First-principles data

crystal; space group; theory; energy of mixing from In2B2As3Sb and Ga2B2As3Sb in the Cm structure [meV/atom]
monoclinic InGaB₂As₃Sb; Cm, monoclinic; HSE; -7.759